Calculated properties

Al2CaGeO6 (R-3) | r²SCAN | shear modulus: 77.2 GPa | Young's modulus: 194 GPa | Poisson ratio: 0.26 | density: 3.82 g/cm³ | hydrostatic bulk modulus: 127 GPa | universal anisotropy index: 2.4